ScTi2N2 [Immm], (011) surface | r2SCAN meta-GGA | work function Φ: 3.71 eV
TiBeP [No. 194], (11-28) face | r2SCAN meta-GGA | work function Φ: 4.06 eV
LiLa2S3 [No. 164], (0001) face | r2SCAN meta-GGA | work function Φ: 3.07 eV
Ba6Ag5 [No. 71], (1 0 0) face | r2SCAN meta-GGA | work function Φ: 2.35 eV
Zr2Ir6B [No. 225], (3 3 1) face | r2SCAN meta-GGA | work function Φ: 4.49 eV
YPbSnGe [No. 63], (0 4 1) face | r2SCAN meta-GGA | work function Φ: 4.00 eV
Ni2B [No. 140], (1 1 1) face, no spin | r2SCAN meta-GGA | work function Φ: 4.95 eV
La2Pt [No. 62], (1 0 1) face | r2SCAN meta-GGA | work function Φ: 2.63 eV
V5B12 [No. 166], (0001) face | r2SCAN meta-GGA | work function Φ: 2.22 eV
Sc3Hf4N8 [No. 166], (0001) face | r2SCAN+rVV10 | work function Φ: 5.68 eV
Ba2Pt3Ag6Cd8 [No. 166], (10-10) face | r2SCAN meta-GGA | work function Φ: 3.63 eV
Hf5GaGe3 [P63/mcm], (10-12) surface | r2SCAN meta-GGA | work function Φ: 4.06 eV
LaCuSb [No. 194], (10-12) face | r2SCAN meta-GGA | work function Φ: 3.24 eV
Sc2InGe2 [No. 127], (2 1 0) face | r2SCAN meta-GGA | work function Φ: 4.14 eV
ScNiGa5 [No. 123], (1 1 3) face, no spin | r2SCAN meta-GGA | work function Φ: 4.20 eV
Ba2P [No. 166], (10-17) face | r2SCAN meta-GGA | work function Φ: 2.20 eV